Computed values

r2SCAN predicts that Ta solute at the (11-21)[1-100] STGB in hcp Ru (substitutional at Ru site, 1.19 solute atoms/nm²) has a d_min(Ta-Ru) of 2.57 Å, a Bader charge of the Ta solute of 1.40 e and an increase in normal expansion over the pure, solute-free grain boundary of 0.02 Å.